{"compound": "Cu3Si", "space_group": "P6_3/mmc", "experiment": "Cu3Si (phase not stated): formation enthalpy = -13.6 kJ/mol, or -0.0352 eV/atom", "method": "DFT-r2SCAN", "formation energy from the elements [eV per atom]": -0.05}
{"compound": "Mg2Si2AsP3", "space_group": "C2", "method": "DFT-r2SCAN", "shear modulus of elasticity [GPa]": 36, "Young's modulus [GPa]": 94}
{"compound": "PtAg2", "space_group": "P-3m1", "system": "(01-12) surface", "method": "DFT-r2SCAN", "surface energy σ [J/m2]": 1.26}
{"compound": "Sb3Te2S", "space_group": "P-3m1", "method": "rev-vdW-DF2", "net spin moment [μB per atom]": 0.00}